{"compound": "L12 TaCo3", "space_group": "Pm-3m", "system": "substitutional Mo on the Co site (MoCo), 1 in 24", "method": "PBEsol", "D(E) averaged from about 0.4 eV below to about 0.4 eV above EF [states/eV per atom]": 1.064}
{"compound": "InPd4Bi2Sb", "space_group": "Imm2", "method": "vdW-DF-cx", "D(E) averaged from about 0.4 eV below to about 0.4 eV above EF [states/eV per atom]": 0.480}
{"compound": "ScRhAu2", "space_group": "P4/mmm", "system": "substitutional Nb on the Sc site (NbSc), 1 in 8", "method": "PBEsol", "D(E) averaged from about 0.4 eV below to about 0.4 eV above EF [states/eV per atom]": 0.397}
{"compound": "Co3NiAl3", "space_group": "R3m", "system": "substitutional Ru on the Co site (RuCo) (site 1 of 3), 16.7% Ru", "method": "PBEsol", "D(E) averaged from about 0.4 eV below to about 0.4 eV above EF [states/eV per atom]": 1.026, "DOS spin polarization near EF [%]": -42.87, "maximum spin magnetic moment on a single atom [μ_B]": 1.296}
{"compound": "Co3GaGe2", "space_group": "P6/mmm", "method": "HSEsol", "D(E) averaged from about 0.4 eV below to about 0.4 eV above EF [states/eV per atom]": 0.254, "DOS spin polarization near EF [%]": -20.43, "maximum spin magnetic moment on a single atom [μ_B]": 1.251}
{"compound": "Mg8YAg4", "space_group": "C2/m", "method": "SOGGA", "D(E) averaged from about 0.4 eV below to about 0.4 eV above EF [states/eV per atom]": 0.498}
{"compound": "Ag12InSn3", "space_group": "P4/mmm", "system": "neutral Sn vacancy (site 1 of 2), 32-atom cell", "method": "vdW-DF", "remark": "doubtful", "D(E) averaged from about 0.4 eV below to about 0.4 eV above EF [states/eV per atom]": 0.325}
{"compound": "ZrCo2Zn", "space_group": "P4/mmm", "system": "substitutional Mg on the Zn site (MgZn), 1 in 8", "method": "HSE06", "D(E) averaged from about 0.4 eV below to about 0.4 eV above EF [states/eV per atom]": 0.183}
{"compound": "Ba2CdReO6", "space_group": "Fm-3m", "system": "substitutional K on the Ba site (KBa), 1 in 8", "method": "PBEsol", "D(E) averaged from about 0.4 eV below to about 0.4 eV above EF [states/eV per atom]": 0.461}
{"compound": "TiSiNbGe3", "space_group": "C2", "method": "r2SCAN", "D(E) averaged from about 0.4 eV below to about 0.4 eV above EF [states/eV per atom]": 0.321}
{"compound": "Ru2CoNi2Al5", "space_group": "P4/mmm", "method": "r2SCAN", "D(E) averaged from about 0.4 eV below to about 0.4 eV above EF [states/eV per atom]": 0.427, "DOS spin polarization near EF [%]": 6.71, "maximum spin magnetic moment on a single atom [μ_B]": 0.719}
{"compound": "Sr3Ta4O12", "space_group": "Im-3", "method": "PBEsol", "remark": "doubtful", "D(E) averaged from about 0.4 eV below to about 0.4 eV above EF [states/eV per atom]": 0.159}
{"compound": "molybdenum iron boride", "space_group": "P4/mbm", "system": "substitutional Ru on the Fe site (RuFe), 1 in 6", "method": "HSE06", "D(E) averaged from about 0.4 eV below to about 0.4 eV above EF [states/eV per atom]": 0.358, "DOS spin polarization near EF [%]": 17.46, "net μ_spin per cell [μ_B]": 14.72, "maximum spin magnetic moment on a single atom [μ_B]": 2.937}
{"compound": "Ni5Ga6", "space_group": "C2/m", "system": "neutral Ni vacancy (VNi) (site 2 of 3), 33-atom cell", "method": "HSE12", "D(E) averaged from about 0.4 eV below to about 0.4 eV above EF [states/eV per atom]": 0.268}
{"compound": "ScTi2InC", "space_group": "P4/mmm", "system": "neutral C vacancy, 30-atom cell", "method": "LDA", "D(E) averaged from about 0.4 eV below to about 0.4 eV above EF [states/eV per atom]": 0.865}
{"compound": "monoclinic barium iridium trioxide", "space_group": "C2/m", "system": "substitutional Pb on the Ir site (PbIr) (site 4 of 4), 1 in 6", "method": "MVS", "D(E) averaged from about 0.4 eV below to about 0.4 eV above EF [states/eV per atom]": 0.336, "DOS spin polarization near EF [%]": -32.14, "net μ_spin per cell [μ_B]": 2.952, "maximum spin magnetic moment on a single atom [μ_B]": 0.855}